SrAl2P2 [P6_3/mmc], Si at the Al position (Si_Al), 1/12 substitution; HSE06 (remark: doubtful); calculated largest gap near EF 0.370 eV; total spin moment per cell 0.500 Bohr magnetons; largest on-site spin moment 0.023 Bohr magnetons
Zr2TiGeO8 [I-4]; SCAN+rVV10; calculated largest gap near EF 3.650 eV; calculated E_gap (HOMO-LUMO) 3.650 eV